DFT results

- Mg2HgAl (space group P4/mmm): r2SCAN formation energy -0.05 eV per atom
- GaCsH3 (space group C2/m, #12): r2SCAN change of the mean refractive index with pressure 66.57 10⁻³ per GPa, largest Brillouin figure n⁷p²/ρv 410.1 10⁻⁹ m² s/kg
- InCa3 (space group Fm-3m, #225): r2SCAN width of the hyperbolic range of photon energy 0.00 eV, chroma C* 7, lightness L* 82, redness a* 0.00, yellowness b* 7, least plasma energy over polarisations 3.32 eV
- NbSm3O7 (space group Amm2, #38): HSE06 (remark: 4f levels left out) theoretical band gap 4.45 eV
- PdV2 (space group P4/nmm, #129): r2SCAN width of the hyperbolic range of photon energy 0.00 eV, chroma C* 4, lightness L* 83, redness a* 0.00, yellowness b* 4, least plasma energy over polarisations 2.24 eV
- TiLiNaS3 (space group Cm, #8): r²SCAN+rVV10 theoretical least direct gap 1.63 eV
- LiSrAlH6 (space group F-43m): r2SCAN hydrostatic piezoelectric coefficient 0.0 pC/N, largest piezoelectric shear coefficient 0.8 pC/N, largest coupling of a shear thickness vibration 0.0 %
- KPd3P4 (space group P6/mmm), element: K: PBEsol, harmonic lowest optical phonon at Γ (negative if imaginary) by PBEsol 27 cm⁻¹, highest phonon at Γ without the LO shift by PBEsol 551 cm⁻¹, lowest phonon among the waves that double the cell (negative if imaginary) by PBEsol -41 cm⁻¹, most imaginary phonon (negative, or 0 if there is none) by PBEsol -41 cm⁻¹, top of the phonon spectrum by PBEsol 551 cm⁻¹
- cadmium chloride (space group R-3m, #166): r²SCAN+rVV10 lowest optical vibration at Γ 136 cm⁻¹, highest vibration at Γ, with the longitudinal shift 238 cm⁻¹, least principal static permittivity 3.86
- TaRuGe (space group Pnma): r2SCAN net magnetic moment 0.00 μB per atom
- RhSbTe (space group P213): r2SCAN hole mass in the heaviest direction 0.30 mₑ, holes' distance to the next band at their edge 0.71 eV, electrons' least distance to the next band, among the states near their edge 0.00 eV, holes' least distance to the next band, among the states near their edge 0.42 eV, complexity factor of the electrons in r2SCAN 4.9
- WTiSi (space group I4mm, #107): r2SCAN net magnetic moment 0.00 μB per atom